## reaction MoH2Cp2* → MoH2(cyclo[CCHCHCHCH])(Cp)* + H* on Mo(321) precovered with 6.6 CO per nm², slab cell with a surface area of 1.67 nm²
harmonic transition-state theory on RPBE//rev-vdW-DF2 results
remark: the barrier may be too low, as DFT didn't follow the whole path; DFT didn't follow the whole path; may be too fast, as any rise to the separated fragments isn't counted
log10 of the reactive sticking coefficient at 300 °C, neglecting site blocking by the layer: -5.7